Relaxed structures from a DFT study of Cu on Zn's site at the threading edge (a-type) dislocation in ZnO (P63mc)

They can include metastable forms and reference structures, such as a clean host or a free molecule. Learned potentials proposed many of the starting structures, and made any amorphous part.

The defect in the perfect supercell (CuO336Zn335, charge -1), relaxed in r2SCAN:
672
Lattice="17.7938 -19.6126 0 21.0291 19.6126 0 0 0 10.4225" pbc="T T T"
Cu 17.766 -17.743 0.019
O 1.617 -0.938 1.948
O 3.238 1.87 1.947
O 17.778 -17.742 1.989
O 16.17 -14.935 1.952
O 19.416 -14.935 1.952
O 22.652 -14.939 1.957
O 11.321 -12.139 1.965
O 14.555 -12.136 1.962
O 17.794 -12.137 1.957
O 21.034 -12.136 1.961
O 24.268 -12.138 1.964
O 9.705 -9.338 1.967
O 12.939 -9.337 1.966
O 16.176 -9.337 1.964
O 19.412 -9.337 1.964
O 22.649 -9.336 1.966
O 25.884 -9.338 1.968
O 8.088 -6.537 1.966
O 11.323 -6.536 1.967
O 14.558 -6.536 1.968
O 17.794 -6.536 1.968
O 21.029 -6.536 1.968
O 24.265 -6.536 1.969
O 27.5 -6.537 1.969
O 30.735 -6.538 1.969
O 6.47 -3.736 1.962
O 9.705 -3.735 1.966
O 12.941 -3.735 1.968
O 16.176 -3.735 1.969
O 19.411 -3.735 1.97
O 22.646 -3.735 1.97
O 25.882 -3.735 1.97
O 29.116 -3.736 1.968
O 32.351 -3.737 1.966
O 4.854 -0.934 1.953
O 8.088 -0.933 1.962
O 11.323 -0.934 1.967
O 14.558 -0.934 1.97
O 17.793 -0.934 1.971
O 21.029 -0.934 1.971
O 24.264 -0.934 1.971
O 27.498 -0.934 1.969
O 30.733 -0.934 1.966
O 33.967 -0.936 1.959
O 37.2 -0.944 1.956
O 6.474 1.87 1.959
O 9.707 1.868 1.965
O 12.942 1.867 1.969
O 16.176 1.867 1.971
O 19.411 1.867 1.971
O 22.646 1.867 1.971
O 25.88 1.868 1.97
O 29.114 1.868 1.968
O 32.346 1.869 1.963
O 35.576 1.869 1.956
O 8.091 4.671 1.964
O 11.325 4.67 1.968
O 14.559 4.669 1.97
O 17.794 4.669 1.971
O 21.029 4.669 1.971
O 24.264 4.669 1.97
O 27.498 4.67 1.969
O 30.732 4.671 1.966
O 33.967 4.672 1.96
O 9.708 7.473 1.968
O 12.942 7.471 1.97
O 16.177 7.47 1.97
O 19.412 7.47 1.97
O 22.647 7.47 1.97
O 25.881 7.471 1.969
O 29.116 7.472 1.968
O 11.324 10.274 1.969
O 14.559 10.271 1.969
O 17.794 10.271 1.969
O 21.029 10.271 1.968
O 24.264 10.272 1.968
O 27.499 10.273 1.968
O 16.175 13.071 1.967
O 19.411 13.071 1.966
O 22.647 13.072 1.965
O 25.882 13.074 1.965
O 17.791 15.87 1.963
O 21.029 15.872 1.959
O 24.265 15.873 1.96
Zn 14.562 -15.878 2.579
Zn 17.792 -15.875 2.564
Zn 21.027 -15.878 2.574
Zn 12.942 -13.076 2.589
Zn 16.176 -13.075 2.582
Zn 19.412 -13.074 2.581
Zn 22.646 -13.075 2.588
Zn 11.324 -10.273 2.593
Zn 14.558 -10.273 2.592
Zn 17.794 -10.276 2.589
Zn 21.029 -10.273 2.591
Zn 24.264 -10.273 2.594
Zn 27.5 -10.273 2.596
Zn 9.705 -7.47 2.594
Zn 12.94 -7.471 2.594
Zn 16.176 -7.473 2.594
Zn 19.411 -7.473 2.594
Zn 22.647 -7.471 2.595
Zn 25.882 -7.471 2.596
Zn 29.117 -7.471 2.596
Zn 4.851 -4.668 2.59
Zn 8.085 -4.668 2.592
Zn 11.321 -4.669 2.595
Zn 14.557 -4.67 2.596
Zn 17.793 -4.671 2.596
Zn 21.029 -4.67 2.597
Zn 24.265 -4.669 2.597
Zn 27.5 -4.669 2.597
Zn 30.736 -4.669 2.595
Zn 3.231 -1.864 2.576
Zn 6.465 -1.865 2.587
Zn 9.703 -1.867 2.593
Zn 12.939 -1.868 2.596
Zn 16.175 -1.869 2.597
Zn 19.411 -1.869 2.598
Zn 22.647 -1.868 2.598
Zn 25.883 -1.868 2.597
Zn 29.118 -1.867 2.595
Zn 32.354 -1.867 2.591
Zn 35.586 -1.87 2.585
Zn 1.608 0.939 2.556
Zn 4.848 0.936 2.576
Zn 8.085 0.935 2.59
Zn 11.322 0.934 2.595
Zn 14.558 0.933 2.597
Zn 17.793 0.933 2.598
Zn 21.029 0.933 2.599
Zn 24.264 0.934 2.598
Zn 27.5 0.934 2.596
Zn 30.734 0.934 2.593
Zn 33.968 0.934 2.585
Zn 37.198 0.931 2.571
Zn 6.469 3.736 2.587
Zn 9.705 3.735 2.593
Zn 12.94 3.735 2.596
Zn 16.176 3.735 2.598
Zn 19.412 3.735 2.599
Zn 22.647 3.735 2.598
Zn 25.883 3.736 2.597
Zn 29.119 3.736 2.595
Zn 32.355 3.736 2.59
Zn 8.088 6.538 2.593
Zn 11.323 6.537 2.596
Zn 14.559 6.537 2.597
Zn 17.794 6.537 2.598
Zn 21.03 6.537 2.598
Zn 24.265 6.538 2.597
Zn 27.501 6.538 2.596
Zn 30.736 6.538 2.594
Zn 12.941 9.339 2.597
Zn 16.176 9.339 2.597
Zn 19.412 9.339 2.597
Zn 22.647 9.34 2.596
Zn 25.883 9.34 2.596
Zn 29.118 9.34 2.595
Zn 14.558 12.141 2.596
Zn 17.794 12.141 2.595
Zn 21.03 12.142 2.593
Zn 24.264 12.142 2.593
Zn 27.499 12.142 2.594
Zn 16.176 14.942 2.593
Zn 19.412 14.944 2.589
Zn 22.646 14.945 2.588
Zn 21.029 17.748 2.576
O 17.794 -15.87 4.55
O 1.619 0.933 4.543
O 14.557 -15.876 4.559
O 21.032 -15.873 4.552
O 12.94 -13.074 4.568
O 16.175 -13.071 4.561
O 19.413 -13.07 4.559
O 22.649 -13.072 4.566
O 11.322 -10.272 4.572
O 14.557 -10.271 4.57
O 17.794 -10.272 4.568
O 21.03 -10.27 4.57
O 24.266 -10.271 4.572
O 27.501 -10.272 4.574
O 9.704 -7.47 4.573
O 12.94 -7.47 4.573
O 16.176 -7.471 4.572
O 19.412 -7.47 4.573
O 22.648 -7.47 4.574
O 25.883 -7.47 4.575
O 29.118 -7.471 4.575
O 4.852 -4.67 4.568
O 8.087 -4.669 4.571
O 11.322 -4.669 4.573
O 14.558 -4.669 4.574
O 17.793 -4.669 4.575
O 21.029 -4.669 4.575
O 24.265 -4.668 4.576
O 27.5 -4.669 4.575
O 30.735 -4.67 4.573
O 3.236 -1.869 4.556
O 6.469 -1.867 4.565
O 9.705 -1.867 4.571
O 12.94 -1.868 4.574
O 16.176 -1.868 4.576
O 19.411 -1.868 4.576
O 22.646 -1.868 4.576
O 25.882 -1.867 4.576
O 29.117 -1.867 4.574
O 32.352 -1.868 4.569
O 35.584 -1.871 4.563
O 4.855 0.934 4.555
O 8.089 0.935 4.568
O 11.324 0.934 4.573
O 14.559 0.934 4.576
O 17.794 0.933 4.577
O 21.029 0.934 4.577
O 24.264 0.934 4.576
O 27.498 0.934 4.575
O 30.733 0.934 4.572
O 33.966 0.933 4.564
O 37.197 0.929 4.554
O 6.473 3.737 4.566
O 9.707 3.736 4.572
O 12.942 3.735 4.575
O 16.177 3.735 4.576
O 19.412 3.735 4.577
O 22.646 3.735 4.577
O 25.881 3.736 4.576
O 29.116 3.736 4.573
O 32.351 3.737 4.569
O 8.09 6.539 4.571
O 11.325 6.538 4.574
O 14.559 6.537 4.576
O 17.794 6.536 4.576
O 21.029 6.537 4.576
O 24.264 6.537 4.576
O 27.499 6.538 4.574
O 30.734 6.539 4.572
O 12.941 9.339 4.575
O 16.176 9.338 4.575
O 19.412 9.338 4.575
O 22.647 9.338 4.574
O 25.882 9.339 4.574
O 29.116 9.34 4.573
O 14.558 12.14 4.574
O 17.794 12.139 4.573
O 21.029 12.139 4.572
O 24.264 12.14 4.572
O 27.499 12.141 4.572
O 16.175 14.94 4.571
O 19.411 14.94 4.568
O 22.647 14.941 4.566
O 21.028 17.741 4.555
Zn 17.791 -17.743 5.165
Zn 16.179 -14.945 5.185
Zn 19.41 -14.945 5.181
Zn 22.643 -14.944 5.19
Zn 11.325 -12.142 5.198
Zn 14.561 -12.144 5.194
Zn 17.794 -12.145 5.192
Zn 21.028 -12.143 5.193
Zn 24.263 -12.142 5.197
Zn 9.706 -9.339 5.2
Zn 12.941 -9.34 5.199
Zn 16.177 -9.342 5.197
Zn 19.411 -9.342 5.197
Zn 22.646 -9.34 5.199
Zn 25.882 -9.339 5.201
Zn 8.086 -6.536 5.199
Zn 11.322 -6.537 5.2
Zn 14.558 -6.539 5.2
Zn 17.793 -6.539 5.201
Zn 21.028 -6.539 5.201
Zn 24.265 -6.538 5.202
Zn 27.5 -6.537 5.202
Zn 30.736 -6.536 5.202
Zn 6.467 -3.732 5.196
Zn 9.703 -3.734 5.199
Zn 12.939 -3.736 5.201
Zn 16.175 -3.737 5.202
Zn 19.411 -3.737 5.203
Zn 22.647 -3.736 5.203
Zn 25.883 -3.735 5.203
Zn 29.119 -3.735 5.201
Zn 32.355 -3.734 5.199
Zn 1.615 -0.928 5.178
Zn 4.847 -0.93 5.189
Zn 8.083 -0.933 5.196
Zn 11.32 -0.934 5.2
Zn 14.557 -0.935 5.202
Zn 17.793 -0.935 5.204
Zn 21.029 -0.935 5.204
Zn 24.265 -0.934 5.204
Zn 27.501 -0.933 5.202
Zn 30.738 -0.933 5.199
Zn 33.974 -0.932 5.195
Zn 37.206 -0.932 5.186
Zn 3.229 1.868 5.176
Zn 6.465 1.868 5.191
Zn 9.703 1.868 5.198
Zn 12.939 1.867 5.202
Zn 16.175 1.867 5.204
Zn 19.411 1.867 5.204
Zn 22.647 1.867 5.204
Zn 25.883 1.868 5.203
Zn 29.119 1.868 5.201
Zn 32.355 1.868 5.196
Zn 35.59 1.868 5.188
Zn 8.086 4.669 5.197
Zn 11.322 4.669 5.201
Zn 14.558 4.669 5.203
Zn 17.794 4.669 5.204
Zn 21.029 4.669 5.204
Zn 24.265 4.67 5.203
Zn 27.501 4.67 5.202
Zn 30.737 4.67 5.199
Zn 33.974 4.668 5.193
Zn 9.705 7.471 5.2
Zn 12.941 7.471 5.202
Zn 16.176 7.471 5.203
Zn 19.412 7.472 5.203
Zn 22.647 7.472 5.203
Zn 25.883 7.472 5.202
Zn 29.118 7.472 5.2
Zn 11.324 10.274 5.202
Zn 14.559 10.273 5.202
Zn 17.794 10.274 5.202
Zn 21.029 10.274 5.201
Zn 24.264 10.275 5.201
Zn 27.499 10.275 5.2
Zn 16.177 13.076 5.2
Zn 19.412 13.077 5.198
Zn 22.646 13.078 5.197
Zn 25.881 13.078 5.198
Zn 17.795 15.879 5.196
Zn 21.029 15.881 5.191
Zn 24.262 15.883 5.192
O 17.791 -17.743 7.14
O 3.238 1.873 7.15
O 16.176 -14.943 7.16
O 19.416 -14.941 7.155
O 22.65 -14.94 7.168
O 11.323 -12.14 7.176
O 14.56 -12.141 7.172
O 17.794 -12.141 7.17
O 21.03 -12.139 7.171
O 24.267 -12.139 7.175
O 9.706 -9.338 7.178
O 12.941 -9.338 7.177
O 16.177 -9.339 7.176
O 19.411 -9.338 7.176
O 22.648 -9.337 7.177
O 25.883 -9.338 7.179
O 8.088 -6.536 7.178
O 11.323 -6.537 7.179
O 14.559 -6.537 7.179
O 17.794 -6.537 7.179
O 21.029 -6.537 7.18
O 24.265 -6.536 7.18
O 27.5 -6.537 7.18
O 30.735 -6.537 7.18
O 6.47 -3.734 7.174
O 9.705 -3.735 7.177
O 12.941 -3.736 7.179
O 16.176 -3.736 7.181
O 19.411 -3.736 7.181
O 22.646 -3.735 7.181
O 25.882 -3.735 7.181
O 29.117 -3.735 7.18
O 32.352 -3.736 7.177
O 1.615 -0.936 7.152
O 4.851 -0.932 7.167
O 8.087 -0.934 7.174
O 11.323 -0.934 7.178
O 14.558 -0.934 7.181
O 17.793 -0.934 7.182
O 21.029 -0.934 7.182
O 24.264 -0.934 7.182
O 27.499 -0.934 7.18
O 30.735 -0.934 7.177
O 33.971 -0.934 7.173
O 37.206 -0.936 7.161
O 6.471 1.868 7.169
O 9.706 1.868 7.176
O 12.941 1.867 7.18
O 16.176 1.867 7.182
O 19.411 1.867 7.183
O 22.646 1.867 7.182
O 25.881 1.868 7.181
O 29.117 1.868 7.179
O 32.353 1.868 7.174
O 35.588 1.868 7.164
O 8.09 4.671 7.175
O 11.325 4.67 7.179
O 14.559 4.669 7.181
O 17.794 4.669 7.182
O 21.029 4.669 7.182
O 24.264 4.669 7.182
O 27.499 4.67 7.18
O 30.735 4.67 7.177
O 33.97 4.67 7.171
O 9.707 7.472 7.179
O 12.942 7.471 7.181
O 16.177 7.471 7.182
O 19.412 7.47 7.182
O 22.647 7.471 7.181
O 25.882 7.471 7.18
O 29.117 7.472 7.179
O 11.324 10.274 7.18
O 14.559 10.272 7.181
O 17.794 10.272 7.18
O 21.029 10.272 7.179
O 24.265 10.273 7.179
O 27.5 10.274 7.179
O 16.176 13.074 7.178
O 19.411 13.073 7.177
O 22.647 13.074 7.175
O 25.882 13.075 7.176
O 17.793 15.876 7.173
O 21.029 15.874 7.169
O 24.264 15.878 7.17
Zn 14.566 -15.88 7.795
Zn 17.799 -15.886 7.8
Zn 21.026 -15.879 7.79
Zn 12.945 -13.077 7.801
Zn 16.179 -13.084 7.8
Zn 19.411 -13.083 7.798
Zn 22.645 -13.076 7.799
Zn 11.324 -10.274 7.804
Zn 14.56 -10.277 7.803
Zn 17.794 -10.279 7.802
Zn 21.028 -10.276 7.802
Zn 24.264 -10.274 7.805
Zn 27.499 -10.273 7.807
Zn 9.705 -7.471 7.806
Zn 12.941 -7.472 7.805
Zn 16.176 -7.474 7.805
Zn 19.411 -7.474 7.806
Zn 22.646 -7.472 7.806
Zn 25.882 -7.471 7.807
Zn 29.118 -7.471 7.808
Zn 4.849 -4.665 7.801
Zn 8.085 -4.667 7.804
Zn 11.321 -4.669 7.806
Zn 14.557 -4.671 7.807
Zn 17.793 -4.671 7.808
Zn 21.029 -4.671 7.808
Zn 24.265 -4.67 7.808
Zn 27.501 -4.669 7.808
Zn 30.737 -4.668 7.806
Zn 3.226 -1.86 7.797
Zn 6.463 -1.864 7.799
Zn 9.701 -1.867 7.804
Zn 12.939 -1.868 7.807
Zn 16.175 -1.869 7.809
Zn 19.411 -1.869 7.809
Zn 22.647 -1.868 7.809
Zn 25.883 -1.867 7.809
Zn 29.12 -1.867 7.807
Zn 32.357 -1.865 7.804
Zn 35.594 -1.863 7.801
Zn 1.61 0.941 7.791
Zn 4.842 0.939 7.796
Zn 8.083 0.935 7.801
Zn 11.321 0.934 7.806
Zn 14.557 0.933 7.808
Zn 17.793 0.933 7.809
Zn 21.029 0.933 7.81
Zn 24.265 0.934 7.809
Zn 27.502 0.934 7.807
Zn 30.739 0.935 7.804
Zn 33.979 0.937 7.802
Zn 37.217 0.938 7.805
Zn 6.468 3.735 7.798
Zn 9.704 3.735 7.804
Zn 12.94 3.735 7.808
Zn 16.176 3.735 7.809
Zn 19.412 3.735 7.81
Zn 22.647 3.736 7.809
Zn 25.883 3.736 7.808
Zn 29.12 3.736 7.806
Zn 32.357 3.735 7.802
Zn 8.087 6.537 7.803
Zn 11.323 6.537 7.807
Zn 14.558 6.537 7.808
Zn 17.794 6.537 7.809
Zn 21.03 6.538 7.809
Zn 24.265 6.538 7.808
Zn 27.501 6.538 7.807
Zn 30.737 6.537 7.804
Zn 12.941 9.339 7.808
Zn 16.177 9.34 7.808
Zn 19.412 9.34 7.808
Zn 22.647 9.34 7.807
Zn 25.883 9.34 7.807
Zn 29.118 9.34 7.806
Zn 14.559 12.142 7.807
Zn 17.794 12.142 7.806
Zn 21.03 12.143 7.804
Zn 24.264 12.143 7.804
Zn 27.499 12.143 7.805
Zn 16.178 14.945 7.803
Zn 19.412 14.946 7.801
Zn 22.646 14.947 7.799
Zn 21.03 17.75 7.792
O 1.661 0.914 9.738
O 14.554 -15.873 9.772
O 21.043 -15.869 9.767
O 17.806 -15.821 9.751
O 12.937 -13.072 9.779
O 16.169 -13.067 9.776
O 19.423 -13.061 9.774
O 22.654 -13.069 9.777
O 11.321 -10.271 9.783
O 14.556 -10.269 9.781
O 17.794 -10.272 9.78
O 21.033 -10.266 9.78
O 24.268 -10.269 9.783
O 27.502 -10.272 9.785
O 9.704 -7.47 9.784
O 12.939 -7.469 9.784
O 16.175 -7.471 9.784
O 19.412 -7.47 9.784
O 22.648 -7.468 9.785
O 25.883 -7.469 9.786
O 29.118 -7.471 9.786
O 4.854 -4.673 9.779
O 8.086 -4.668 9.782
O 11.322 -4.668 9.784
O 14.558 -4.669 9.786
O 17.793 -4.669 9.786
O 21.029 -4.669 9.787
O 24.265 -4.668 9.787
O 27.5 -4.668 9.786
O 30.735 -4.67 9.785
O 3.236 -1.877 9.773
O 6.469 -1.867 9.777
O 9.705 -1.867 9.783
O 12.94 -1.868 9.785
O 16.176 -1.868 9.787
O 19.411 -1.868 9.788
O 22.646 -1.867 9.788
O 25.882 -1.867 9.787
O 29.117 -1.867 9.785
O 32.352 -1.868 9.782
O 35.581 -1.883 9.777
O 4.864 0.939 9.772
O 8.093 0.935 9.779
O 11.325 0.934 9.784
O 14.559 0.933 9.787
O 17.794 0.933 9.788
O 21.029 0.933 9.788
O 24.263 0.934 9.787
O 27.497 0.934 9.786
O 30.73 0.935 9.782
O 33.959 0.936 9.778
O 37.161 0.899 9.761
O 6.479 3.74 9.776
O 9.71 3.737 9.783
O 12.943 3.735 9.786
O 16.177 3.735 9.787
O 19.412 3.735 9.788
O 22.646 3.735 9.788
O 25.881 3.736 9.787
O 29.115 3.737 9.784
O 32.349 3.739 9.78
O 8.093 6.54 9.782
O 11.326 6.538 9.785
O 14.56 6.537 9.787
O 17.794 6.536 9.787
O 21.029 6.536 9.787
O 24.264 6.537 9.787
O 27.498 6.538 9.785
O 30.732 6.539 9.783
O 12.941 9.338 9.786
O 16.176 9.337 9.786
O 19.412 9.337 9.786
O 22.647 9.337 9.785
O 25.882 9.338 9.785
O 29.116 9.34 9.784
O 14.557 12.138 9.785
O 17.793 12.137 9.784
O 21.029 12.137 9.783
O 24.265 12.138 9.783
O 27.5 12.14 9.783
O 16.173 14.936 9.782
O 19.411 14.935 9.779
O 22.648 14.935 9.777
O 21.03 17.733 9.769
Zn 16.189 -14.956 10.393
Zn 19.414 -14.947 10.393
Zn 22.65 -14.941 10.401
Zn 17.795 -12.15 10.399
Zn 11.323 -12.141 10.409
Zn 14.558 -12.142 10.405
Zn 21.034 -12.138 10.405
Zn 24.267 -12.139 10.409
Zn 9.705 -9.338 10.411
Zn 12.94 -9.339 10.41
Zn 16.177 -9.343 10.408
Zn 19.411 -9.343 10.408
Zn 22.649 -9.338 10.41
Zn 25.884 -9.338 10.412
Zn 8.086 -6.535 10.41
Zn 11.322 -6.537 10.411
Zn 14.558 -6.539 10.411
Zn 17.793 -6.54 10.412
Zn 21.029 -6.539 10.412
Zn 24.265 -6.536 10.413
Zn 27.501 -6.536 10.413
Zn 30.736 -6.536 10.412
Zn 6.466 -3.732 10.406
Zn 9.703 -3.734 10.41
Zn 12.939 -3.736 10.412
Zn 16.175 -3.737 10.413
Zn 19.411 -3.737 10.414
Zn 22.647 -3.736 10.414
Zn 25.883 -3.735 10.414
Zn 29.119 -3.734 10.412
Zn 32.355 -3.734 10.409
Zn 1.609 -0.914 10.387
Zn 4.842 -0.927 10.395
Zn 8.082 -0.932 10.406
Zn 11.32 -0.934 10.411
Zn 14.557 -0.935 10.414
Zn 17.793 -0.935 10.415
Zn 21.029 -0.935 10.415
Zn 24.265 -0.934 10.415
Zn 27.502 -0.933 10.413
Zn 30.739 -0.932 10.41
Zn 33.978 -0.93 10.401
Zn 37.21 -0.935 10.398
Zn 3.219 1.869 10.386
Zn 6.47 1.871 10.403
Zn 9.705 1.868 10.409
Zn 12.94 1.867 10.413
Zn 16.176 1.867 10.415
Zn 19.411 1.867 10.415
Zn 22.647 1.867 10.415
Zn 25.882 1.868 10.414
Zn 29.117 1.869 10.412
Zn 32.352 1.87 10.407
Zn 35.599 1.867 10.397
Zn 8.09 4.671 10.408
Zn 11.324 4.67 10.412
Zn 14.559 4.669 10.414
Zn 17.794 4.669 10.415
Zn 21.029 4.669 10.415
Zn 24.265 4.67 10.415
Zn 27.5 4.67 10.413
Zn 30.736 4.671 10.41
Zn 33.974 4.669 10.404
Zn 9.707 7.473 10.412
Zn 12.942 7.471 10.414
Zn 16.177 7.471 10.414
Zn 19.412 7.471 10.415
Zn 22.647 7.471 10.414
Zn 25.882 7.472 10.413
Zn 29.117 7.472 10.412
Zn 11.325 10.274 10.413
Zn 14.559 10.273 10.413
Zn 17.794 10.272 10.413
Zn 21.029 10.272 10.412
Zn 24.265 10.273 10.412
Zn 27.499 10.274 10.412
Zn 16.176 13.073 10.411
Zn 19.412 13.073 10.41
Zn 22.647 13.074 10.409
Zn 25.881 13.076 10.409
Zn 17.794 15.872 10.407
Zn 21.03 15.876 10.402
Zn 24.262 15.878 10.403
